Computed values

| compound | space group | theory | computed VBM–CBM gap [eV] |
|---|---|---|---|
| orthorhombic V-Rh-Cu compound VRh2Cu | No. 59 | r²SCAN | 0.00 |